Computed values

Cs$_3$F$_4$Tl (space group Pm$\bar{3}$m) was studied in HSE06, where its theoretical band gap equals 5.39 eV.